Simulation summary

optB88-vdW//r2SCAN+rVV10 run on a-HfO2 (6.7 OH/nm²), reaction Hf(NEtMe)4 → HfC12H32N4(H)* (in which the surface's O-H bond parts, with what it took from the surface in brackets; Hf(NEtMe)4 = tetrakis(ethylmethylamido)hafnium) at a full inhibitor layer of ethanol (bound by EtOH + OH* → C2H5O* + H2O; 5.9 per nm²), less one molecule per cell,, 1.19 nm² cell (remark: not checked against measurements; an unconfirmed saddle; crowded by its periodic images; one patch of a glass that a learned potential made) finished: ΔE‡ (from the adsorbed state) = 0.70 eV
HSE06-D3(BJ)//r2SCAN+rVV10 run on a-Al2O3 (7.2 OH/nm²), reaction butanal → butanal* (bound by its C and its O, with one of the surface's OH pulled off it and onto the C in the product's settled form), 1.11 nm² cell (remark: r2SCAN+rVV10 missed its lab check on barriers; includes a surface proton's move; one patch of a glass that a learned potential made; the slab has a lower form) finished: ΔE‡ (from the adsorbed state) = 1.45 eV
r2SCAN+rVV10 run on clean (111) surface of copper, reaction C3H7O* + H2O → iPrOH + OH* at a full inhibitor layer of isopropanol (bound by iPrOH → C3H7O* + ½ H2; 3.4 per nm²), 1.48 nm² cell (remark: this method missed its lab check on layers' densities and losses) finished: ΔE‡ (from the adsorbed state) = 0.16 eV, ΔETS (vs. separated reactants) = -0.23 eV, reaction energy with the products still adsorbed, referenced to the separated reactants = -0.36 eV, ΔEr for non-interacting reactants going to non-interacting products = 0.53 eV, energy cost of desorbing the volatile by-product = 0.89 eV
rev-vdW-DF2//r2SCAN+rVV10 run on monoclinic ZrO2(-111), hydroxylated (4.5 bridging OH per nm²), reaction Mo(cht)(CO)3 → Mo(cht)(CO)2* + CO (Mo(cht)(CO)3 = tricarbonyl(cycloheptatriene)molybdenum), 1.33 nm² cell (remark: r2SCAN+rVV10 missed its lab check on barriers; a lower, reacted state exists; includes a rearrangement of the surface; the saddle may be that of another motion) finished: ΔE‡ (from the adsorbed state) = 1.96 eV
rev-vdW-DF2//r2SCAN+rVV10 run on a-MoO3 with 4.1 OH/nm² (Mo native oxide model), reaction C2H3O2* + H2O → AcOH + OH* at a full inhibitor layer of acetic acid (bound by AcOH + OH* → C2H3O2* + H2O; 4.1 per nm²), 1.46 nm² cell (remark: r2SCAN+rVV10 missed its lab check on layers' densities and losses; from a constrained structure, not a true saddle; one patch of a glass that a learned potential made) finished: ΔE‡ (from the adsorbed state) = 0.45 eV, ΔETS (vs. separated reactants) = 0.08 eV
ωB97M-V//r2SCAN+rVV10 run on amorphous Si3N4 with 4.3×10¹⁴ cm⁻² NH2 and 4.3×10¹⁴ cm⁻² NH, reaction N-H* + Ir(MeCp)(chd) → N-Ir(chd)* + MeCpH (Ir(MeCp)(chd) = (1,3-cyclohexadiene)(methylcyclopentadienyl)iridium), 1.16 nm² cell (remark: r2SCAN+rVV10 missed its lab check on barriers; a higher saddle may lie on the way; its edge-sharing tetrahedra may be unusually reactive; one patch of a glass that a learned potential made; the slab has a lower form) finished: ΔE‡ (from the adsorbed state) = 2.25 eV, ΔETS (vs. separated reactants) = 1.18 eV
optB88-vdW//r2SCAN+rVV10 run on OH-covered wurtzite CoO(0001) (5.7 bridging OH/nm²) as a model for the native oxide on Co, reaction RuCpEt(CO)2 → Ru(C5H5)Et(CO)* + CO (RuCpEt(CO)2 = dicarbonyl(cyclopentadienyl)(ethyl)ruthenium), 1.40 nm² cell (remark: r2SCAN+rVV10 missed its lab check on barriers; a higher saddle may lie on the way; this method nearly closes the oxide's gap) finished: ΔE‡ (from the adsorbed state) = 1.47 eV, ΔETS (vs. separated reactants) = 0.67 eV
optB88-vdW//r2SCAN+rVV10 run on clean TiN (100) facet, reaction Co(CO)3(NO) → Co(CO)2(NO)* + CO*, 1.16 nm² cell (remark: r2SCAN+rVV10 missed its lab check on barriers; from a constrained structure, not a true saddle; its electronic state is in doubt; the adsorbed molecule has a nearly broken bond) finished: ΔE‡ (from the adsorbed state) = 0.75 eV
HSE06-D3(BJ)//r2SCAN+rVV10 run on a-Ta2O5 (4.7 OH/nm²), reaction O-H* + Ru(cymene)(chd) → O-Ru(chd)(cymene·H)* (Ru(cymene)(chd) = (1,3-cyclohexadiene)(p-cymene)ruthenium), 1.27 nm² cell (remark: r2SCAN+rVV10 missed its lab check on barriers; a lower path may exist; one patch of a glass that a learned potential made; the slab has a lower form) finished: ΔE‡ (from the adsorbed state) = 1.71 eV, ΔETS (vs. separated reactants) = -0.01 eV
r2SCAN+rVV10 run on bare Ru(0001), reaction Ru(acac)3 → Ru(acac)2* + acac* (Ru(acac)3 = tris(acetylacetonato)ruthenium), 1.57 nm² cell (remark: this method missed its lab check on barriers; a higher saddle may lie on the way; crowded by its periodic images; the adsorbed molecule has a nearly broken bond) finished: ΔE‡ (from the adsorbed state) = 0.90 eV
optB88-vdW//r2SCAN+rVV10 run on α-cristobalite SiO2(101) with 4.9 NH2 per nm², reaction Mo(CO)6 → Mo(CO)5* + CO, 1.63 nm² cell (remark: r2SCAN+rVV10 missed its lab check on barriers; the slab has a lower form; the surface is metastable, as it has a lower form) finished: ΔE‡ (from the adsorbed state) = 1.05 eV, ΔETS (vs. separated reactants) = 0.43 eV
optB88-vdW//r2SCAN+rVV10 run on clean NiSi(010) facet (space group No. 62 in the Pnma setting, shortest lattice vector b), reaction C4H9S* → C4H9* + S* at a full inhibitor layer of butanethiol (bound by BuSH → C4H9S* + H*; 4.4 per nm²), 1.13 nm² cell (remark: r2SCAN+rVV10 missed its lab check on layers' densities and losses; a lower path may exist; the slab has a lower form) finished: reaction barrier = 0.45 eV
HSE06-D3(BJ)//r2SCAN+rVV10 run on Si0.5Ge0.5(100)-(2×1) slab with one Cl adsorbed on each atom of the surface dimers, reaction Cl* + Si3H8 → H* + SiH(SiH3)2Cl, 1.22 nm² cell (remark: r2SCAN+rVV10 missed its lab check on barriers; one random arrangement of the alloy) finished: ΔE‡ (from the adsorbed state) = 1.39 eV, ΔETS (vs. separated reactants) = 0.96 eV
r2SCAN+rVV10 run on amorphous WO3 slab with a surface OH density of 4.1 per nm², modeling the native oxide on tungsten, reaction Ru(chd)(CO)3 → C9H7O3Ru* + H* (by C-H scission; Ru(chd)(CO)3 = tricarbonyl(1,3-cyclohexadiene)ruthenium), 1.46 nm² cell (remark: this method missed its lab check on barriers; a higher saddle may lie on the way; an unconfirmed saddle; one patch of a glass that a learned potential made) finished: ΔE‡ (from the adsorbed state) = 2.07 eV, ΔETS (vs. separated reactants) = 1.27 eV
r2SCAN+rVV10 run on H-capped silicon (100)-(2×1) surface, one H on each atom of the dimers, reaction Si-H* + Hf(MeCp)2Me(OMe) → Si-OMe* + HfH(MeCp)2Me (Hf(MeCp)2Me(OMe) = methoxo(methyl)bis(methylcyclopentadienyl)hafnium), 1.18 nm² cell (remark: this method missed its lab check on barriers; a higher saddle may lie on the way; an unconfirmed saddle) finished: ΔE‡ (from the adsorbed state) = 1.51 eV, ΔETS (vs. separated reactants) = 0.84 eV
optB88-vdW//r2SCAN+rVV10 run on clean (111) surface of iridium, reaction RuCp2 → C10H9Ru* + H* (by C-H scission; RuCp2 = bis(cyclopentadienyl)ruthenium), 1.02 nm² cell (remark: r2SCAN+rVV10 missed its lab check on barriers; a higher saddle may lie on the way; crowded by its periodic images; the adsorbed molecule has a nearly broken bond) finished: ΔE‡ (from the adsorbed state) = 1.48 eV
r2SCAN+rVV10 run on disordered RuO2 layer on Ru(0001), with 3.8 OH per nm² (a model of ruthenium's native oxide), reaction HfCp(OMe)3 → Hf(OMe)3* + C5H5* (HfCp(OMe)3 = (cyclopentadienyl)trimethoxohafnium), 1.57 nm² cell (remark: this method missed its lab check on barriers; a lower path may exist; includes a change of the surface's moments; includes a rearrangement of the surface; one patch of a glass that a learned potential made) finished: ΔE‡ (from the adsorbed state) = 1.61 eV
rev-vdW-DF2//r2SCAN+rVV10 run on bare Co(0001), reaction Ru(acac)2(CO)2 → Ru(acac)2(CO)* + CO* (Ru(acac)2(CO)2 = bis(acetylacetonato)dicarbonylruthenium), 1.47 nm² cell (remark: r2SCAN+rVV10 missed its lab check on barriers; crowded by its periodic images; the adsorbed molecule has a nearly broken bond) finished: ΔE‡ (from the adsorbed state) = 0.68 eV
rev-vdW-DF2//r2SCAN+rVV10 run on clean (110) surface of tantalum, reaction Hf(NMe2)4 → HfC6H18N3* + C2H5N* + H* (in which further bonds part too; Hf(NMe2)4 = tetrakis(dimethylamido)hafnium), 1.23 nm² cell (remark: r2SCAN+rVV10 missed its lab check on barriers) finished: ΔE‡ (from the adsorbed state) = 0.52 eV, ΔETS (vs. separated reactants) = -2.33 eV
optB88-vdW//r2SCAN+rVV10 run on clean (110) surface of tungsten, reaction MoF6 → MoF6* (between the inhibitors) at a full inhibitor layer of ethanol (bound by EtOH → C2H5O* + ½ H2; 6.7 per nm²), 1.48 nm² cell (remark: not checked against measurements; the adsorbed precursor is ionized, so this holds only at about one per cell; the top may be a constrained point on the way into the layer) finished: ΔE‡ (from the adsorbed state) = 0.83 eV
rev-vdW-DF2//r2SCAN+rVV10 run on Mo(110) with a (2×1) overlayer of 0.5 ML O in threefold hollow sites, reaction HfCp(NMe2)3 → Hf(NMe2)3* + C5H5* (HfCp(NMe2)3 = (cyclopentadienyl)tris(dimethylamido)hafnium), 1.12 nm² cell (remark: r2SCAN+rVV10 missed its lab check on barriers; a higher saddle may lie on the way; crowded by its periodic images; the saddle may be that of another motion) finished: ΔE‡ (from the adsorbed state) = 1.22 eV, ΔETS (vs. separated reactants) = -0.26 eV
HSE06-D3(BJ)//r2SCAN+rVV10 run on H-capped germanium (100)-(2×1) surface, one H on each atom of the dimers, reaction Ge-H* + MoF6 → Ge-MoF5* + HF, 1.28 nm² cell (remark: r2SCAN+rVV10 missed its lab check on barriers; an electron probably moves on adsorption; its electronic state is in doubt; the path was followed in a higher electronic state) finished: ΔE‡ (from the adsorbed state) = 1.47 eV